r²SCAN+rVV10 run on Ca/Ti co-substituted GaN in the layered hexagonal phase, kept flat, with cation-site fractions of 25% and 25%, respectively, zero external stress, random alloy modelled by one Ga24Ca12Ti12N48 SQS finished: mean Bader charge of Ga = 1.64 e, mean Bader charge of Ca = 1.43 e, mean Bader charge of Ti = 2.03 e, mean Bader charge of N = -1.69 e
r²SCAN+rVV10 run on rock-salt GaN co-doped with 16.7 at.% Zn and 8.33 at.% Nb (cation basis), zero external stress, random alloy modelled by one Ga36Zn8Nb4N48 SQS finished: mean Bader charge of Ga = 1.74 e, mean Bader charge of Nb = 2.47 e, mean Bader charge of Zn = 1.20 e, mean Bader charge of N = -1.71 e